Ti3Zn2Ga (Cmmm) | r2SCAN+SOC (remark: doubtful: it includes the strain energy of another functional's geometry) | formation enthalpy -0.35 eV/atom
MoFeRhNi (I-4m2) | SCAN+rVV10 (remark: doubtful: it includes the strain energy of another functional's geometry) | formation enthalpy -0.11 eV/atom
ZnHg2SSe2 (Cmc2_1) | N12 | formation enthalpy -0.32 eV/atom
Ni3Al (Pmmn) | r²SCAN | formation enthalpy -0.38 eV/atom; vs measured: Ni3Al (α', Pm-3m): formation enthalpy -150.8 kJ/mol